Computed values

[rev-vdW-DF2] adsorbate-free Cu(110) surface, ordered monolayer of the amine C4H11N (R-NH2 → RNH2*, R = butyl), 5.58 × 10¹⁴ molecules/cm², 1 per cell (remark: not checked against measurements): work function of the uncoated surface = 4.73 eV
[optB88-vdW on rev-vdW-DF2 geometries] adsorbate-free Ni(111) surface, ordered monolayer of the thiol C11H22S (R-SH → RS* + ½ H2, R = undec-10-enyl), 3.85 × 10¹⁴ molecules/cm², 1 per cell (remark: not checked against measurements; noisy by about 0.05 eV): work function of the uncoated surface = 5.39 eV
[BEEF-vdW on rev-vdW-DF2 geometries] adsorbate-free Al(111) surface, ordered monolayer of the phosphonic acid C2H7O3P (R-PO(OH)2 → RPO3H* + ½ H2, R = ethyl), 4.84 × 10¹⁴ molecules/cm², 1 per cell (remark: not checked against measurements): work function of the uncoated surface = 4.32 eV
[BEEF-vdW on rev-vdW-DF2 geometries] adsorbate-free Ir(111) surface, ordered monolayer of the carboxylic acid C11H5F17O2 (R-COOH → RCOO* + ½ H2, R = 1H,1H,2H,2H-perfluorodecyl), 2.62 × 10¹⁴ molecules/cm², 1 per cell (remark: not checked against measurements): work function of the uncoated surface = 5.72 eV
[optB88-vdW on rev-vdW-DF2 geometries] bare Re(0001), ordered monolayer of the phosphonic acid C4H11O3P (R-PO(OH)2 → RPO3H* + ½ H2, R = butyl), 4.36 molecules per nm², 2 per cell (remark: not checked against measurements; noisy by about 0.05 eV): work function of the uncoated surface = 5.26 eV
[optB88-vdW on rev-vdW-DF2 geometries] unmodified ZrN (100) surface, ordered monolayer of the carboxylic acid C9H18O2 (R-COOH → RCOO* + ½ H2, R = octyl), 4.77 × 10¹⁴ molecules/cm², 1 per cell (remark: not checked against measurements; noisy by about 0.05 eV): work function of the uncoated surface = 2.71 eV
[optB88-vdW on rev-vdW-DF2 geometries] bare Ta(110), ordered monolayer of the amine C4H11N (R-NH2 → RNH2*, R = butyl), 5.21 molecules per nm², 2 per cell (remark: not checked against measurements; noisy by about 0.05 eV): work function of the uncoated surface = 4.99 eV
[r2SCAN+rVV10 on rev-vdW-DF2 geometries] unmodified RuO₂ (110) surface, ordered monolayer of the thiol C12H26S (R-SH → RS* + H*, R = dodecyl, H* on a surface anion), 3.4 × 10¹⁴ molecules/cm², 2 per cell (remark: not checked against measurements; r2SCAN+rVV10's magnetism here may be an artefact): work function of the uncoated surface = 5.61 eV
[optB88-vdW on rev-vdW-DF2 geometries] unmodified TiN (100) surface, ordered monolayer of the sulfonic acid C6H6O3S (R-SO3H → RSO3* + ½ H2, R = phenyl), 3.74 × 10¹⁴ molecules/cm², 1 per cell (remark: not checked against measurements; noisy by about 0.05 eV): work function of the uncoated surface = 3.20 eV
[rev-vdW-DF2] bare CoSi2(111), ending in a Si-Co-Si trilayer, ordered monolayer of the carboxylic acid C5H10O2 (R-COOH → RCOO* + ½ H2, R = butyl), 5.47 molecules per nm², 2 per cell (remark: not checked against measurements): work function of the uncoated surface = 5.31 eV
[r2SCAN+rVV10 on rev-vdW-DF2 geometries] bare θ-TaN(0001), ending in Ta, ordered monolayer of the carboxylic acid C7H6O2 (R-COOH → RCOO* + ½ H2, R = phenyl), 3.36 molecules per nm², 1 per cell (remark: not checked against measurements): work function of the uncoated surface = 5.24 eV
[rev-vdW-DF2] uncoated beta-Mo₂N(001), ordered monolayer of the phosphonic acid C12H27O3P (R-PO(OH)2 → RPO3H* + ½ H2, R = dodecyl), 3.69 × 10¹⁴ molecules/cm², 2 per cell (remark: not checked against measurements; r2SCAN+rVV10's magnetism here may be an artefact): work function of the uncoated surface = 4.14 eV
[optB88-vdW on rev-vdW-DF2 geometries] unmodified RuAl (110) surface, ordered monolayer of the thiol C2H6S (R-SH → RS* + ½ H2, R = ethyl), 3.99 × 10¹⁴ molecules/cm², 1 per cell (remark: not checked against measurements; r2SCAN+rVV10's magnetism here may be an artefact; noisy by about 0.05 eV): work function of the uncoated surface = 4.92 eV
[optB88-vdW on rev-vdW-DF2 geometries] adsorbate-free Ag(111) surface, ordered monolayer of the thiol C7H8S (R-SH → RS* + ½ H2, R = benzyl), 3.97 × 10¹⁴ molecules/cm², 2 per cell (remark: not checked against measurements; noisy by about 0.05 eV): work function of the uncoated surface = 4.81 eV
[optB88-vdW on rev-vdW-DF2 geometries] adsorbate-free Pt(111) surface, ordered monolayer of the carboxylic acid C8H8O2 (R-COOH → RCOO* + ½ H2, R = benzyl), 5 × 10¹⁴ molecules/cm², 2 per cell (remark: not checked against measurements; noisy by about 0.05 eV): work function of the uncoated surface = 6.00 eV
[optB88-vdW on rev-vdW-DF2 geometries] bare NiAl(110), ordered monolayer of the amine C4H11N (R-NH2 → RNH2*, R = butyl), 3.46 molecules per nm², 2 per cell (remark: not checked against measurements; noisy by about 0.05 eV): work function of the uncoated surface = 4.89 eV
[r2SCAN+rVV10 on rev-vdW-DF2 geometries] bare Ti(0001), ordered monolayer of the phosphonic acid C4H11O3P (R-PO(OH)2 → RPO3H* + ½ H2, R = butyl), 3.85 molecules per nm², 2 per cell (remark: not checked against measurements; r2SCAN+rVV10's magnetism here may be an artefact): work function of the uncoated surface = 4.62 eV
[optB88-vdW on rev-vdW-DF2 geometries] adsorbate-free Co(0001) surface, ordered monolayer of the thiol C12H26S (R-SH → RS* + ½ H2, R = dodecyl), 3.81 × 10¹⁴ molecules/cm², 1 per cell (remark: not checked against measurements; noisy by about 0.05 eV): work function of the uncoated surface = 5.23 eV
[r2SCAN+rVV10 on rev-vdW-DF2 geometries] adsorbate-free W(110) surface, ordered monolayer of the carboxylic acid C12H25NO2 (R-COOH → RCOO* + ½ H2, R = 11-aminoundecyl), 3.54 × 10¹⁴ molecules/cm², 1 per cell (remark: not checked against measurements): work function of the uncoated surface = 5.02 eV
[optB88-vdW on rev-vdW-DF2 geometries] adsorbate-free Ru(0001) surface, ordered monolayer of C6H6O (R-OH → RO* + ½ H2, R = phenyl), 3.17 × 10¹⁴ molecules/cm², 1 per cell (remark: not checked against measurements; noisy by about 0.05 eV): work function of the uncoated surface = 5.32 eV
[optB88-vdW on rev-vdW-DF2 geometries] adsorbate-free Au(111) surface, ordered monolayer of the phosphonic acid C12H11O3P (R-PO(OH)2 → RPO3H* + ½ H2, R = biphenyl-4-yl), 3.92 × 10¹⁴ molecules/cm², 2 per cell (remark: not checked against measurements; noisy by about 0.05 eV; without the herringbone reconstruction): work function of the uncoated surface = 5.51 eV
[BEEF-vdW on rev-vdW-DF2 geometries] pristine tetragonal W₂N (001), isostructural with β-Mo₂N, ordered monolayer of the thiol C8H18S (R-SH → RS* + ½ H2, R = octyl), 5.46 × 10¹⁴ molecules/cm², 1 per cell (remark: not checked against measurements): work function of the uncoated surface = 4.18 eV
[optB88-vdW on rev-vdW-DF2 geometries] adsorbate-free Nb(110) surface, ordered monolayer of the carboxylic acid C11H5F17O2 (R-COOH → RCOO* + ½ H2, R = 1H,1H,2H,2H-perfluorodecyl), 2.61 × 10¹⁴ molecules/cm², 1 per cell (remark: not checked against measurements; noisy by about 0.05 eV): work function of the uncoated surface = 4.71 eV
[r2SCAN+rVV10 on rev-vdW-DF2 geometries] bare WC(0001), ending in W, ordered monolayer of the carboxylic acid C5H10O2 (R-COOH → RCOO* + ½ H2, R = butyl), 3.9 × 10¹⁴ molecules/cm², 2 per cell (remark: not checked against measurements): work function of the uncoated surface = 5.15 eV